DFT results

HSE06 ΔSCF on r2SCAN+rVV10 geometries run on fluorinated bixbyite Y2O3(111), with 3.1 bridging F per nm², surface Y atom (bonded to 5 O and F, and to Cl of the adsorbate; 1.4 Å below the adsorbate-free surface's top heavy atom; one of 2 alike) beside reacted MoO2Cl2 (split into ClMoO2 (on O and Y) and Cl (on Y)), coverage 0.52 per nm² (remark: its lab check passed, but had no case like this; other products may be lower; less sure for a transition metal in a compound) finished: Y 3d5/2 binding energy shift relative to the substrate peak = 0.68 eV